Relaxed structures from a DFT study of the reaction Rh(acac)(cod)* → Rh(acac)* + cod* on Rh(211) precovered with 5.6 CH3 per nm²

They can include metastable forms and reference structures, such as a clean host or a free molecule. Learned potentials proposed many of the starting structures, and made any amorphous part.

A slab (C10H30Rh120), relaxed in rev-vdW-DF2 with the first 60 atoms held:
160
Lattice="13.4753 0 0 -2.6951 13.2031 0 0 0 27.5" pbc="T T F"
Rh 6.738 0 6
Rh -0.27 1.32 6
Rh 6.199 2.641 6
Rh -0.808 3.961 6
Rh 5.66 5.281 6
Rh -1.347 6.601 6
Rh 5.121 7.922 6
Rh -1.887 9.242 6
Rh 4.582 10.562 6
Rh -2.426 11.883 6
Rh 2.156 0.44 6.778
Rh 8.624 1.76 6.778
Rh 1.617 3.081 6.778
Rh 8.085 4.401 6.778
Rh 1.078 5.721 6.778
Rh 7.546 7.042 6.778
Rh 0.539 8.362 6.778
Rh 7.007 9.682 6.778
Rh 0 11.002 6.778
Rh 6.468 12.323 6.778
Rh 11.05 0.88 7.556
Rh 4.043 2.2 7.556
Rh 10.511 3.521 7.556
Rh 3.504 4.841 7.556
Rh 9.972 6.161 7.556
Rh 2.965 7.482 7.556
Rh 9.433 8.802 7.556
Rh 2.426 10.122 7.556
Rh 8.894 11.443 7.556
Rh 1.887 12.763 7.556
Rh 0 0 8.334
Rh 6.468 1.32 8.334
Rh -0.539 2.641 8.334
Rh 5.929 3.961 8.334
Rh -1.078 5.281 8.334
Rh 5.39 6.601 8.334
Rh -1.617 7.922 8.334
Rh 4.851 9.242 8.334
Rh -2.156 10.562 8.334
Rh 4.312 11.883 8.334
Rh 8.894 0.44 9.112
Rh 1.887 1.76 9.112
Rh 8.355 3.081 9.112
Rh 1.347 4.401 9.112
Rh 7.816 5.721 9.112
Rh 0.808 7.042 9.112
Rh 7.277 8.362 9.112
Rh 0.27 9.682 9.112
Rh 6.738 11.002 9.112
Rh -0.269 12.323 9.112
Rh 4.312 0.88 9.89
Rh 10.78 2.2 9.89
Rh 3.773 3.521 9.89
Rh 10.241 4.841 9.89
Rh 3.234 6.161 9.89
Rh 9.702 7.482 9.89
Rh 2.695 8.802 9.89
Rh 9.163 10.122 9.89
Rh 2.156 11.443 9.89
Rh 8.624 12.763 9.89
Rh 13.19 1.316 10.646
Rh 6.184 2.635 10.647
Rh 5.648 5.282 10.649
Rh 12.11 6.598 10.646
Rh 11.578 9.24 10.633
Rh 11.036 11.876 10.644
Rh 4.033 13.193 10.648
Rh 12.645 3.961 10.655
Rh 5.113 7.928 10.656
Rh 4.576 10.559 10.661
Rh 2.127 0.433 11.392
Rh 8.607 1.743 11.414
Rh 1.576 3.073 11.396
Rh 8.066 4.395 11.411
Rh 1.062 5.729 11.407
Rh 7.514 7.032 11.447
Rh 0.512 8.352 11.403
Rh 6.989 9.685 11.433
Rh -0.029 10.982 11.418
Rh 6.442 12.31 11.448
Rh 11.051 0.87 12.193
Rh 4.033 2.219 12.197
Rh 10.521 3.542 12.203
Rh 3.499 4.839 12.185
Rh 9.977 6.174 12.213
Rh 2.974 7.484 12.184
Rh 9.408 8.806 12.187
Rh 2.429 10.116 12.181
Rh 8.891 11.45 12.186
Rh 1.882 12.769 12.175
Rh 13.472 0 13.012
Rh 6.443 1.317 12.988
Rh 5.931 3.953 13.004
Rh -1.077 5.279 13.009
Rh 5.368 6.595 12.999
Rh 11.854 7.928 12.98
Rh 4.84 9.252 13.026
Rh 11.315 10.56 13.009
Rh 4.305 11.88 13.021
Rh 12.919 2.634 13.052
Rh 1.862 1.749 13.686
Rh 8.349 3.047 13.67
Rh 1.302 4.383 13.684
Rh 7.792 5.717 13.733
Rh 0.8 7.016 13.729
Rh 0.245 9.69 13.733
Rh -0.283 12.319 13.688
Rh 8.837 0.464 13.824
Rh 7.189 8.329 13.813
Rh 6.722 11.004 13.831
Rh 4.239 0.862 14.409
Rh 3.738 3.489 14.449
Rh 9.699 7.518 14.425
Rh 2.674 8.794 14.421
Rh 9.141 10.075 14.442
Rh 2.118 11.469 14.413
Rh 10.734 2.187 14.479
Rh 10.176 4.872 14.503
Rh 3.197 6.079 14.457
Rh 8.645 12.733 14.451
C 0.757 8.392 15.579
C 7.92 0.864 15.679
H 7.42 1.847 15.741
H 7.468 5.179 15.651
C 6.438 7.881 15.721
H 7.161 0.079 15.819
H 6.12 6.834 15.798
H 0.329 7.392 15.837
H -0.036 9.142 15.823
C 8.558 5.023 15.92
H 5.568 8.528 15.896
C 6.37 11.067 15.901
H 10.759 11.869 15.942
H 12.388 4.746 15.956
H 5.282 10.937 16.013
C 9.964 12.617 16.049
C 11.465 5.324 16.101
H 11.698 6.398 16.107
H 13.106 0.411 16.167
C 3.62 4.966 16.192
C 9.846 9.063 16.155
H 3.751 3.829 16.342
H 1.593 8.571 16.303
H 6.678 12.024 16.338
H 8.7 0.806 16.449
H 8.567 4.025 16.386
H 9.839 7.951 16.383
H 10.851 9.434 16.402
H 6.907 10.249 16.39
C 11.033 2.17 16.519
H 7.235 8.084 16.452
H 4.53 5.413 16.619
H 12.07 2.482 16.712
H 8.799 5.795 16.663
H 2.732 5.188 16.806
H 9.087 9.466 16.849
H 10.858 1.164 16.921
H 9.306 12.373 16.901
H 10.328 2.881 16.971
H 10.968 5.037 17.038
